| crystal | space group | system | method | remark | result |
|---|---|---|---|---|---|
| ordered In0.2Ga0.2Al0.6N | Cm | neutral nitrogen vacancy (next to 2 Al and 2 Ga), periodic cell with 30 atoms | r²SCAN | - | mean outward shift of the defect site's first shell of neighbours -0.021 Å; largest shift of a host atom 0.090 Å |
| Hf2Ti2CN3 | P4/mmm | boron atom occupying a carbon lattice site, site fraction 1/4 | r²SCAN | - | lattice constant a 4.417 Å; lattice constant c 4.452 Å; mean distance from the doped site to its 6 nearest neighbours 2.228 Å; change in volume per atom 0.601 % |
| Y2HfN3 | I4/mmm | neutral Hf vacancy, 30-atom cell, from the pure elements | PBEsol | - | defect formation energy 4.00 eV |
| VRu3 | P6_3/mmc | - | BLYP | - | density of states within about 0.2 eV of the Fermi level 1.365 states/eV per atom |
| MnRh5Cu2 | I4/mmm | - | r²SCAN | doubtful | volume 13.2 Å³ per atom |
| HfFeCoGa | F-43m | nickel atom occupying a cobalt lattice site, site fraction 1/8 | r²SCAN | - | lattice constant a 5.963 Å; mean distance from the doped site to its 8 nearest neighbours 2.594 Å; change in volume per atom 0.243 % |
| Mg2C3 | C2/m | (100) surface, 18.6 Å film | N12-SX | - | electron affinity 2.58 eV |
| Nb4MoCN4 | P3m1 | vanadium atom occupying a niobium lattice site (site 2 of 4), site fraction 1/16 | r2SCAN+SOC | - | density of states within about 0.4 eV of the Fermi level 0.170 states/eV per atom |
| ScAsSe | Pnma | - | PBEsol | - | energy of formation -1.28 eV per atom |
| Co3Cu | R-3m | - | MACE-MPA-0 (machine-learned potential) | - | elastic constant C44 73.27 GPa; Poisson's ratio (Hill average) 0.299; longitudinal speed of sound in a polycrystal 5.839 km/s; transverse speed of sound in a polycrystal 3.128 km/s; elastic Debye temperature 465.2 K |
| Li2BaSiTe4 | I-42m | (100) surface, 3.7 Å film | HSEsol | - | ionization potential 5.82 eV |
| TiSn2S2Se4 | P-3m1 | scandium atom occupying a titanium lattice site, site fraction 1/4 | r2SCAN+D3(BJ)-ATM | doubtful: the moment doesn't fit the electron count, so bands are partly filled on this k-mesh | net spin moment of the cell 0.556 μB; largest spin moment on one atom 0.056 μB |
| RbAuTe | P6_3/mmc | (11-20) slab, 4.7 Å slab | HSE06 | - | ionization potential 4.01 eV |
| Mg3BN3 | P4/mmm | Mn substituting for Mg (5-fold site), 1 in 24 | PBEsol | - | net spin moment of the cell 5 μB; largest spin moment on one atom 3.649 μB |
| La3NbO7 | Cmcm | neutral Nb vacancy, 44-atom cell | r2SCAN0 | - | calculated gap between filled and empty levels 0.000 eV; net spin moment of the cell 5 μB; largest spin moment on one atom 0.897 μB |
| H6CdI2C2N2O2 | P-1 | germanium atom occupying a carbon lattice site, site fraction 1/4 | r2SCAN+D3(BJ) | - | mean distance from the doped site to its nearest neighbour 1.513 Å; change in volume per atom 2.795 % |